Simulation summary

Crystal  Symmetry  Theory  Calculated band gap [eV]
GeTa2O6  C2/c, no. 15  HSE06  3.42
quadruple perovskite YbCu3Mn4O12  -  r2SCAN+U  0.00
YZnPO  R-3m, no. 166  DD-r2SCANH with spin-orbit coupling  2.22
Mg2Sn2As3P  C2, no. 5  r2SCAN  1.14